Crystal, Symmetry, Functional, Result
MnZnAsO6, P-31c, r2SCAN+U, rms displacement along one axis at 298 K (Zn) 0.087 Å; rms displacement along one axis at 298 K (Mn) 0.065 Å; rms displacement along one axis at 298 K (As) 0.068 Å; rms displacement along one axis at 298 K (O) 0.078 Å
Cu5Pd5B2, F-43m, DFT (r2SCAN), rms displacement along one axis at 298 K (Pd) 0.077 Å; rms displacement along one axis at 298 K (Cu) 0.089 Å; rms displacement along one axis at 298 K (B) 0.092 Å
VRhO4, Cmcm, DFT (r2SCAN), rms displacement along one axis at 298 K (Rh) 0.056 Å; rms displacement along one axis at 298 K (V) 0.062 Å; rms displacement along one axis at 298 K (O) 0.081 Å
Co3B7O13I, R3c, r2SCAN+U, rms displacement along one axis at 298 K (Co) 0.078 Å; rms displacement along one axis at 298 K (B) 0.061 Å; rms displacement along one axis at 298 K (O) 0.063 Å; rms displacement along one axis at 298 K (I) 0.089 Å